Simulation summary

[r²SCAN on HSE06 geometries] monoclinic ZrO2 (P21/c), La on Zr's site next to Ta on Zr's site, charge -1, spin 1/2, about C1 symmetry, nucleus: Zr with 7 O at 2.02 to 2.29 Å, 3.96 Å from the atom with the most spin (remark: not checked against measurements): quadrupole interaction constant eQV_zz/h for zirconium-91 = -30.5 MHz
[PBEsol on r²SCAN geometries] Al1 Os1 (Pm3̄m, no. 221), vacancy-mediated migration of Mn, substituting for Al, as a complex with a vacant Al site (remark: not checked against measurements; in the lowest pair an atom of Os has filled the Al vacancy and left its own site empty): vacancy–solute binding energy, positive for attraction = 0.01 eV
[harmonic transition-state theory on RPBE//rev-vdW-DF2] dissociation of CH₂N* into HCN* and H* on the Si-terminated Mo₃Si(110) surface precovered with 17.7 Si atoms/nm², lateral cell area: 1.35 nm² (remark: the surface itself rearranges; the layer rearranges into a higher form than its reference, and a lower one may exist; the search may have missed a lower arrangement of the layer): log10 of the forward rate coefficient in s⁻¹ at 200 °C = -0.1, log10 of the forward rate coefficient in s⁻¹ at 300 °C = 2.3, log10 of the forward rate coefficient in s⁻¹ at 400 °C = 4.0
[LAK with a full core hole on r²SCAN geometries] amorphous Ga-Zn mixed oxide with a molar Ga-to-Zn ratio of 5:1, O atom (neighbours Ga at 1.87 Å (which has 5 O), Ga at 1.95 Å (6 O), Ga at 1.98 Å (5 O), Ga at 2.34 Å (4 O); 3.74 Å from the defect) at an O vacancy (charge 0; the missing O was bonded to 3 Ga; nearest metals Ga at 1.5 Å, Ga at 1.6 Å, Ga at 2.2 Å, Ga at 3.1 Å and Zn at 3.5 Å) (remark: such values missed their lab check; a learned potential made the glass): O K-edge onset energy relative to that of the same atom in the defect-free cell = -0.50 eV, O K-edge XAS centroid shift vs. the same atom in the defect-free structure = -0.29 eV